Formula	Case	Method	Result
wz-ZnO with Al and compensating vacancies on 8.33% and 4.17% of the cation lattice sites, respectively	stress-free, Zn42Al4O48 SQS supercell, one configuration	r2SCAN+rVV10	mean Born effective charge of Zn (perpendicular to c) 2.06 e; mean Born effective charge of Zn (along c) 2.10 e; mean Born effective charge of Al (perpendicular to c) 2.62 e; mean Born effective charge of Al (along c) 2.76 e; mean Born effective charge of O (perpendicular to c) -2.02 e; mean Born effective charge of O (along c) -2.07 e
wurtzite Zn0.67Mg0.33O with Se on 2.08% of the anion sites	stress-free, one quasi-random Zn32Mg16O47Se cell	r2SCAN+rVV10	mean Born effective charge of Zn (perpendicular to c) 2.02 e; mean Born effective charge of Zn (along c) 2.06 e; mean Born effective charge of Mg (perpendicular to c) 1.90 e; mean Born effective charge of Mg (along c) 2.01 e; mean Born effective charge of O (perpendicular to c) -1.99 e; mean Born effective charge of O (along c) -2.05 e